Computed values

hybrid DFT (HSE06) predicts that P substituting for Se (PSe) in tetragonal Pd₈Zn₂Se (space group P4/mmm) (1 out of 4) has a density of states within about 0.4 eV of the Fermi level of 0.414 states/eV per atom. DFT (PBEsol) predicts that Ga substituting for Sb in SrZn3Sb3 (space group R-3) (1 in 12) has a density of states within about 0.4 eV of the Fermi level of 0.290 states/eV per atom. OFR2 gives a neutral In vacancy in Y3AgIn3Ge2 (space group P31m) (27-atom cell) a density of states within about 0.4 eV of the Fermi level of 0.494 states/eV per atom. hybrid DFT (HSE06) gives As substituting for Sn (AsSn) in tetragonal SrIr₂SnSb (space group P4/nmm) (doped with 25% arsenic) a density of states within about 0.4 eV of the Fermi level of 0.404 states/eV per atom. r2SCAN+SOC gives neutral antisite Te on the Sn sublattice (TeSn) in tetragonal MgCu₂SnTe₄ (space group P4̄2m) (calculated in a cell of 32 atoms) a density of states within about 0.4 eV of the Fermi level of 0.184 states/eV per atom. DFT-LDA gives rhombohedral Mg₄Pd₃ (space group R3̄) (remark: doubtful) a density of states within about 0.4 eV of the Fermi level of 0.390 states/eV per atom. hybrid DFT (HSE06) gives orthorhombic Y₄Al₅Zn (space group Amm2) a density of states within about 0.4 eV of the Fermi level of 0.556 states/eV per atom. DFT (PBEsol) predicts that a neutral vacant Ag site (VAg) (site 3 of 4) in monoclinic Ag₇Cu₂ (space group C2/m) (calculated in a cell of 36 atoms) has a density of states within about 0.4 eV of the Fermi level of 0.298 states/eV per atom. vdW-DF-cx gives a neutral vacant Au site (VAu) in rhombohedral BaAu₂In (space group R3̄m) (calculated in a cell of 32 atoms) a density of states within about 0.4 eV of the Fermi level of 0.547 states/eV per atom. r2SCAN+rVV10 gives Si substituting for Ga (SiGa) (next to 7 Ga, 6 Ni and 1 Sc) in orthorhombic ScNi₅Ga₇ (space group Imm2) (doped with 14.3% silicon) (remark: doubtful: the average over energy may be far from the value at the Fermi level itself, and can even change the other way) a density of states within about 0.4 eV of the Fermi level of 0.427 states/eV per atom. DFT (r2SCAN) predicts that Sn substituting for Bi (SnBi) in rhombohedral Cu₄BiP₁₀ (space group R3m) (1 out of 4) has a density of states within about 0.4 eV of the Fermi level of 0.144 states/eV per atom. DFT (PBEsol) gives hexagonal Ni₂Ge (dinickel germanide) (space group P6̄2m) a density of states within about 0.4 eV of the Fermi level of 0.489 states/eV per atom. DFT-LDA predicts that orthorhombic TiMoSiGe (space group Pmm2) has a density of states within about 0.4 eV of the Fermi level of 0.663 states/eV per atom. rMS-RPBEl gives Pt substituting for Ag (PtAg) in rhombohedral AgCu₆ (space group R3̄) (1 out of 4) a density of states within about 0.4 eV of the Fermi level of 0.317 states/eV per atom. DFT (PBEsol) gives tetragonal SrPt₂ZnIn (space group I4̄m2) a density of states within about 0.4 eV of the Fermi level of 0.429 states/eV per atom. mBEEF gives monoclinic Ag₂P₂O₇ (space group C2/m) a density of states within about 0.4 eV of the Fermi level of 0.295 states/eV per atom. hybrid DFT (HSE06) predicts that neutral antisite Ca on the Sn sublattice (CaSn) in tetragonal Ca₄SnP (space group P4/mmm) (calculated in a cell of 24 atoms) has a density of states within about 0.4 eV of the Fermi level of 0.464 states/eV per atom. DFT (PBEsol) gives tetragonal Ni₅Cu₄ (space group I4/mmm) a density of states within about 0.4 eV of the Fermi level of 1.484 states/eV per atom. DFT (PBEsol) gives neutral antisite Ta on the Ga sublattice (TaGa) in tetragonal TaPt₆Ga (space group P4/mmm) (calculated in a cell of 32 atoms) a density of states within about 0.4 eV of the Fermi level of 0.499 states/eV per atom. DFT (PBEsol) predicts that Mo substituting for Hf (MoHf) in hexagonal HfPdSn (space group P6₃mc) (1 out of 12) has a density of states within about 0.4 eV of the Fermi level of 0.351 states/eV per atom. DFT (PBEsol) predicts that neutral antisite Ge on the Si sublattice (GeSi) (site 3 of 4) in orthorhombic Si₂CGe (space group Pmc2₁) (calculated in a cell of 32 atoms) has a density of states within about 0.4 eV of the Fermi level of 0.126 states/eV per atom. DFT (PBEsol) gives tetragonal Pt₂Cu₃ (space group P4₂/m) a density of states within about 0.4 eV of the Fermi level of 0.651 states/eV per atom. DFT (r2SCAN) gives a neutral Y-on-Al antisite in Y3MnAl3Ge2 (space group P-62m) (27-atom cell) (remark: not the ground state) a density of states within about 0.4 eV of the Fermi level of 0.443 states/eV per atom, a spin polarisation near the Fermi level of -18.58 %, a net spin moment of the cell of 6.118 μB and a largest spin moment on one atom of 3.068 μB. DFT (r2SCAN) gives CrIr6Pd (space group P4/mmm) a density of states within about 0.4 eV of the Fermi level of 0.891 states/eV per atom, a spin polarisation near the Fermi level of 15.32 % and a largest spin moment on one atom of 2.289 μB.